Calculated properties

r2SCAN gives the tetragonal P42/nmc phase of HfO2 with La (3.12% of cation sites) and Sc (3.12% of cation sites), charge-balanced by vacancies on 1.56% of the O sublattice (stress-free, Hf30LaScO63 SQS supercell, one configuration) (remark: not checked against measurements; the tetragonal cell is distorted, and is tetragonal only on average) a shortest edge length of the pseudo-cubic unit cell of 5.093 Å, a middle pseudocubic lattice parameter of 5.097 Å and a longest pseudocubic lattice parameter of 5.179 Å. PBEsol predicts that monoclinic (P21/c) HfO2 with Ca on 3.12% of the cation sites and compensating vacancies on 1.56% of the O sites (clamped to the polar phase's (001) plane at -2% biaxial strain, in its own lowest orientation, one quasi-random Hf31CaO63 cell) (remark: not checked against measurements) has a shortest edge length of the pseudo-cubic unit cell of 4.921 Å, a middle pseudocubic lattice parameter of 5.128 Å and a longest pseudocubic lattice parameter of 5.358 Å. PBEsol gives monoclinic (P21/c) HfO2 where La and Ce occupy 12.5% and 6.25% of the cation sites and compensating vacancies occupy 3.12% of the O sites (stress-free, Hf26La4Ce2O62 SQS supercell, one configuration) (remark: not checked against measurements) a shortest edge length of the pseudo-cubic unit cell of 5.179 Å, a middle pseudocubic lattice parameter of 5.250 Å and a longest pseudocubic lattice parameter of 5.350 Å. r2SCAN predicts that Hf0.5Zr0.5O2:La,Ta (6.25 and 6.25 cat%, respectively) in the monoclinic P21/c phase (stress-free, Hf14Zr14La2Ta2O64 SQS supercell, one configuration) (remark: not checked against measurements) has a shortest edge length of the pseudo-cubic unit cell of 5.171 Å, a middle pseudocubic lattice parameter of 5.223 Å and a longest pseudocubic lattice parameter of 5.354 Å. r2SCAN+rVV10 predicts that Hf0.5Zr0.5O2 in the antipolar orthorhombic phase, space group Pbca (No. 61) (film constrained in plane to the (111) net of the polar phase, biaxially strained by +3%, own lowest-energy orientation, alloy modeled by one Hf16Zr16O64 SQS) (remark: not checked against measurements) has a shortest edge length of the pseudo-cubic unit cell of 5.090 Å, a middle pseudocubic lattice parameter of 5.122 Å and a longest pseudocubic lattice parameter of 5.306 Å. r2SCAN predicts that Hf0.5Zr0.5O2:Gd,Ti (antipolar Pbca, Gd = 6.25% of cations, Ti = 3.12% of cations, compensating V_O = 1.56% of O sites) (stress-free, Zr15Hf14Gd2TiO63 SQS supercell, one configuration) (remark: not checked against measurements) has a shortest edge length of the pseudo-cubic unit cell of 5.059 Å, a middle pseudocubic lattice parameter of 5.090 Å and a longest pseudocubic lattice parameter of 5.264 Å. LDA predicts that monoclinic (P21/c) Hf0.5Zr0.5O2 with Ga on 12.5% of the cation sites and compensating vacancies on 3.12% of the O sites (clamped to the polar phase's (111) plane at +2% biaxial strain, in its own lowest orientation, one quasi-random Hf14Zr14Ga4O62 cell) (remark: not checked against measurements) has a shortest edge length of the pseudo-cubic unit cell of 4.870 Å, a middle pseudocubic lattice parameter of 5.072 Å and a longest pseudocubic lattice parameter of 5.269 Å. LDA gives polar orthorhombic (Pca21) ZrO2 with Sc on 6.25% of the cation sites and compensating vacancies on 1.56% of the O sites (clamped to the polar phase's (111) plane at +2% biaxial strain, in its own lowest orientation, one quasi-random Zr30Sc2O63 cell) (remark: not checked against measurements) a shortest edge length of the pseudo-cubic unit cell of 5.050 Å, a middle pseudocubic lattice parameter of 5.078 Å and a longest pseudocubic lattice parameter of 5.239 Å. r2SCAN gives antipolar o-Hf0.5Zr0.5O2 (Pbca) with Ti substituted at 6.25% of the cation sites (film constrained in plane to the (111) net of the polar phase, biaxially strained by +3%, own lowest-energy orientation, alloy modeled by one Hf15Zr15Ti2O64 SQS) (remark: not checked against measurements) a shortest edge length of the pseudo-cubic unit cell of 5.081 Å, a middle pseudocubic lattice parameter of 5.127 Å and a longest pseudocubic lattice parameter of 5.308 Å. HSE06 predicts that tetragonal (P42/nmc) HfO2 with Ce on 6.25% of the cation sites, with the dopants filling adjacent cation planes in turn, normal to the polar phase's c axis (stress-free, Hf30Ce2O64 cell) (remark: not checked against measurements) has a shortest edge length of the pseudo-cubic unit cell of 5.080 Å, a middle pseudocubic lattice parameter of 5.081 Å and a longest pseudocubic lattice parameter of 5.205 Å. PBEsol gives the tetragonal P42/nmc phase of ZrO2 with La (6.25% of cation sites) and Ce (3.12% of cation sites), charge-balanced by vacancies on 1.56% of the O sublattice (stress-free, Zr29La2CeO63 SQS supercell, one configuration) (remark: not checked against measurements) a shortest edge length of the pseudo-cubic unit cell of 5.118 Å, a middle pseudocubic lattice parameter of 5.134 Å and a longest pseudocubic lattice parameter of 5.185 Å. LDA predicts that Pca2₁ HfO2 with an uncompensated oxygen-vacancy concentration of 1.56% of the O sublattice (sharing the in-plane lattice of the polar phase's (001) film at +2% biaxial strain, in the orientation where its own energy is lowest, Hf32O63 computational cell) (remark: not checked against measurements) has a shortest edge length of the pseudo-cubic unit cell of 4.907 Å, a middle pseudocubic lattice parameter of 5.076 Å and a longest pseudocubic lattice parameter of 5.285 Å.